Calculated properties

(100) Ba₂PbF₆ surface in Immm, #71, slab thickness = 8.6 Å / PBEsol / ionisation energy 5.9 eV
(112̄0) NiPtO₃ surface in R3̄, #148, slab thickness = 5.1 Å / HISS (remark: not the ground state) / ionisation energy 7.6 eV
Sn₃S₅Se, freestanding sheet / r2SCAN (remark: doubtful) / ionisation energy 6.9 eV
(100) RbBaBr₃ surface in Pmmn, #59, slab thickness = 7.3 Å / HSE06 / ionisation energy 6.2 eV
Mg5S4Se in I4/mmm, (100) surface, 5.6 Å film / HSE06 / ionisation energy 4.5 eV
(100) B₅As₃Sb₂ surface in C2, #5, slab thickness = 15.7 Å / r2SCAN+D3(BJ) / ionisation energy 5.5 eV
SrSn2Se3 in Pmc21, (110) surface, 11.3 Å film / HISS / ionisation energy 4.6 eV
(010) ordered In₀.₅Al₀.₅Se surface in P1̄, #2, slab thickness = 15.1 Å / HSE06 / ionisation energy 5.3 eV
ordered GeS₀.₂₅Se₀.₇₅, Te incorporated on the Se sublattice (site 1 of 2) in a sheet, doped with 16.7% tellurium / HSE06 / ionisation energy 4.4 eV
(110) BaGeP₂ surface in I4̄2d, #122, slab thickness = 5.1 Å / PBEsol / ionisation energy 4.2 eV
P₂WO₈ in P3̄m1, #164, freestanding sheet, 2-layer / rVV10 / ionisation energy 9.7 eV
(101̄0) Pb₂Sn₄S₃Se₃ surface in P3̄m1, #164, slab thickness = 10.8 Å / LDA / ionisation energy 4.8 eV
TaMoReSe6 in Cm, sheet, 2 layers / r2SCAN+D3(BJ) (remark: doubtful) / ionisation energy 5.1 eV
(112̄0) PbGeTeO₆ surface in P312, #149, slab thickness = 10.2 Å / r2SCAN / ionisation energy 7.5 eV
(010) Cs₂AuCuSe₂ surface in C2/m, #12, slab thickness = 10.8 Å / r2SCAN / ionisation energy 2.0 eV
(010) Sr₂GeNAs surface in P2₁/m, #11, slab thickness = 5.9 Å / LDA / ionisation energy 3.0 eV
(100) BeZnS₂ surface in Pna2₁, #33, slab thickness = 12.4 Å / WC / ionisation energy 6.3 eV
PbCdSnS3 in P3m1, (11-20) surface, 8.1 Å film / HSE06 / ionisation energy 5.2 eV
ZnO in Pnma, (001) surface, 5.2 Å film / HSEsol / ionisation energy 6.3 eV; vs experiment: ZnO (P63mc): ionisation energy 7.92 eV
(100) Cs₂IrCl₄Br₂ surface in I4/mmm, #139, slab thickness = 3.7 Å / r2SCAN+SOC (remark: doubtful) / ionisation energy 6.3 eV
(010) K₂Sn₃Te₅ surface in C2/m, #12, slab thickness = 9.0 Å / HSE06 / ionisation energy 4.7 eV
(001) Rb₂SbF₅ surface in Cmcm, #63, slab thickness = 16.9 Å / HISS+SOC / ionisation energy 7.4 eV
EuZnSbF in P4/nmm, (100) surface, 8.5 Å film / HSE06 / ionisation energy 3.4 eV
Pb2HgO2Cl2 in C2/m, (010) surface, 9.7 Å film / sX-LDA / ionisation energy 6.5 eV
(100) LaInOSe₂ surface in P4/nmm, #129, slab thickness = 8.2 Å / HSEsol / ionisation energy 5.2 eV
(001) Cs₅AuBr₄ surface in I4/mmm, #139, slab thickness = 18.0 Å / PBEsol / ionisation energy 4.8 eV
(112̄0) Cd₄ZnS₄Se surface in R3m, #160, slab thickness = 6.1 Å / LDA / ionisation energy 6.0 eV
(100) SrAg₂Te₂ surface in I4/mmm, #139, slab thickness = 4.2 Å / r2SCAN / ionisation energy 3.9 eV
(110) ordered InP₀.₅As₀.₅ surface in Pca2₁, #29, slab thickness = 10.3 Å / r2SCAN+rVV10 / ionisation energy 4.9 eV
(010) In₂B₂As₃Sb surface in Cm, #8, slab thickness = 9.3 Å / r2SCAN / ionisation energy 4.7 eV
YScAl2N4 in R3m, (11-20) surface, 6.2 Å film / PBEsol / ionisation energy 3.8 eV
Li4UO5 in I4/m, (110) surface, 9.5 Å film / PBEsol / ionisation energy 5.4 eV